formula	symmetry	system	functional	remark	largest spin moment on one atom [μB]
Mn4O8Sn	No. 12	-	PBEsol+U	not the ground state	3.901
Fe2HfO9Sr3	No. 164	Fe-site Ru (Ru_Fe), substituted fraction x = 1/6	MVS	doubtful: the cells may differ in a second way, such as a distortion that only some of them made, so their differences needn't come from the stated change	3.827
thortveitite-type In2O7Si2	-	Si-site W (W_Si), substituted fraction x = 1/6	r2SCAN+rVV10	doubtful: the result may have an error that comes from the set-up or the analysis	0.792
Ag2MgMnO4	No. 10	-	r2SCAN	-	2.894